Calculated properties

Within rev-vdW-DF2, the band of the O-H stretch of OH bonded to Hf and Si (one mode per cell) at the reacting site after the step O-HfCl3* + O → O-HfOCl2* + Cl (earlier: HfCl4 binds at O-H and loses Cl as HCl) on α-cristobalite SiO<sub>2</sub>(101) slab bearing 4.9 single silanols (≡Si-OH) per square nanometer of surface (slab model with a cell area of 1.6 nm²) (remark: the product may have lower forms) is found to have a mean bond distance of the stretching bonds of 0.980 angstrom.